- 2H-molybdenum ditelluride, neutral tellurium monovacancy, 24-atom cell, Mo-rich: rev-vdW-DF2 energy of formation 2.5 eV
- Cu1 O2 Sn1 (P4mm), neutral tin-on-copper antisite defect, 32-atom cell, from the pure elements: PET-OMAD-S (machine-learned potential) (remark: doubtful: it includes the strain energy of another functional's geometry) energy of formation -1.8 eV
- Mo1 Nb1 Si8 W2 (P2/m), neutral silicon monovacancy (next to 2 Mo, 5 Si and 3 W), 24-atom cell, from the pure elements: LDA energy of formation 3.2 eV
- β-zirconium nitride iodide, neutral nitrogen monovacancy, 24-atom cell, from the pure elements: PET-OMat-S+D3(BJ) (machine-learned potential) energy of formation 3.2 eV
- ordered Si0.75Ge0.25 (Imm2), neutral interstitial germanium, 32-atom cell, Si-rich: PET-MAD-S 1.6 (machine-learned potential) energy of formation 3.4 eV
- silicon (Si) (I41/amd), neutral interstitial fluorine atom, under -0.8% of biaxial strain in the (001) plane, 32-atom cell, from the pure elements: PBEsol energy of formation -1.5 eV
- As2 Ca1 In2 (P63/mmc), neutral indium-on-calcium antisite defect, 30-atom cell, from the pure elements: RPBE (remark: doubtful: it includes the strain energy of another functional's geometry) energy of formation 2.6 eV
- Al2 Cu1 Rh1 (P4/mmm), neutral aluminum monovacancy, 32-atom cell, from the pure elements: PBE energy of formation 1.7 eV